With a mean-field microkinetic model on rev-vdW-DF2 (worse than guessing on published processes), we obtain for the RuOF$_{4}$/Zn(C$_{2}$H$_{5}$)$_{2}$ thermal ALD process for Ru on Ru(0001) (doses: 10 Pa for 2 s then 100 Pa for 10 s, with 5 s purges) (remark: this model missed its lab check; rests on which adsorbates are assumed to crowd each other; the precursor may go on decomposing, so the real window may end far lower; the film may be impure; by-products leave only because the model's crowding weakens their binding; near this end, the outcome rests on a by-product's vapour pressure, which is very unsure) a lower limit of the ALD temperature window (scanned from 50 to 400 °C) of 350 °C.

Calculations on ABC-type thermal ALD of Rh on Rh(211) (A = [RhCl(CO)$_{2}$]2, B = O$_{2}$, C = H$_{2}$) (doses: 10 Pa for 2 s then 100 Pa for 10 s then 100 Pa for 10 s, with 5 s purges) with a mean-field microkinetic model on RPBE//rev-vdW-DF2 (worse than guessing on published processes) (remark: this model missed its lab check; every site acts as a step edge in the model; the model has no sink for the precursor's carbon, so any that stays limits growth) yield a lower limit of the ALD temperature window (scanned from 50 to 400 °C) of 50 °C.